1. WGeAs (C2/m, monoclinic), (010)-oriented surface, 9.8 Å thick: r2SCAN mean nearest-neighbour (NN) spacing 2.533 Å, slab thickness between the outermost nuclei 8.522 Å, shortest interatomic distance 2.444 Å
2. AlBNP (P3m1, trigonal), (11-20)-oriented surface, 6.3 Å thick: HSE06 mean nearest-neighbour (NN) spacing 1.689 Å, slab thickness between the outermost nuclei 5.275 Å, shortest interatomic distance 1.408 Å
3. BaPtGa2 (R-3m, rhombohedral), (11-20)-oriented surface, 6.4 Å thick: r2SCAN mean nearest-neighbour (NN) spacing 2.727 Å, slab thickness between the outermost nuclei 4.928 Å, shortest interatomic distance 2.509 Å
4. AuSnAs (C2, monoclinic), (100)-oriented surface, 10.0 Å thick: r2SCAN mean nearest-neighbour (NN) spacing 2.547 Å, slab thickness between the outermost nuclei 8.141 Å, shortest interatomic distance 2.462 Å
5. MgHf2O5 (Cmcm, orthorhombic), (001)-oriented surface, 10.4 Å thick: r2SCAN mean nearest-neighbour (NN) spacing 1.954 Å, slab thickness between the outermost nuclei 9.297 Å, shortest interatomic distance 1.831 Å
6. MgCdZn3Te5 (R3m), (11-20) surface, 6.6 Å film: r2SCAN mean nearest-neighbour (NN) spacing 2.639 Å, slab thickness between the outermost nuclei 5.068 Å, shortest interatomic distance 2.581 Å
7. ScPd7Ge2 (I4/mmm, tetragonal), (100)-oriented surface, 4.0 Å thick: r2SCAN mean nearest-neighbour (NN) spacing 2.505 Å, slab thickness between the outermost nuclei 2.187 Å, shortest interatomic distance 2.463 Å
8. Mo4Cr5 (I4/mmm, tetragonal), (110)-oriented surface, 12.6 Å thick: r2SCAN mean nearest-neighbour (NN) spacing 2.486 Å, slab thickness between the outermost nuclei 10.41 Å, shortest interatomic distance 2.360 Å
9. Ni3AuZn2 (P4/mmm), (110) surface, 7.9 Å film: r2SCAN mean nearest-neighbour (NN) spacing 2.457 Å, slab thickness between the outermost nuclei 6.410 Å, shortest interatomic distance 2.379 Å
10. YAu2Ga2 (P4/nmm, tetragonal), (100)-oriented surface, 10.6 Å thick: r2SCAN mean nearest-neighbour (NN) spacing 2.676 Å, slab thickness between the outermost nuclei 9.403 Å, shortest interatomic distance 2.472 Å
11. IrCo2Cu2Al5 (C2/m, monoclinic), (010)-oriented surface, 8.0 Å thick: r2SCAN mean nearest-neighbour (NN) spacing 2.420 Å, slab thickness between the outermost nuclei 6.111 Å, shortest interatomic distance 2.379 Å
12. Hf2NiCu3Al2 (P3m1, trigonal), (11-20)-oriented surface, 6.2 Å thick: r2SCAN mean nearest-neighbour (NN) spacing 2.507 Å, slab thickness between the outermost nuclei 4.393 Å, shortest interatomic distance 2.363 Å
13. RuAsSe (P21/c, monoclinic), (010)-oriented surface, 9.1 Å thick: r2SCAN mean nearest-neighbour (NN) spacing 2.391 Å, slab thickness between the outermost nuclei 7.737 Å, shortest interatomic distance 2.312 Å
14. Sc5Sb4Te (I4/m, tetragonal), (001)-oriented surface, 5.8 Å thick: r2SCAN mean nearest-neighbour (NN) spacing 2.913 Å, slab thickness between the outermost nuclei 3.368 Å, shortest interatomic distance 2.910 Å
15. SbAlTe3 (P21/m), (010) surface, 6.1 Å film: r2SCAN mean nearest-neighbour (NN) spacing 2.653 Å, slab thickness between the outermost nuclei 5.543 Å, shortest interatomic distance 2.520 Å
16. Ga3N2P (Imm2), (100) surface, 6.8 Å film: HSE06 mean nearest-neighbour (NN) spacing 1.962 Å, slab thickness between the outermost nuclei 6.186 Å, shortest interatomic distance 1.854 Å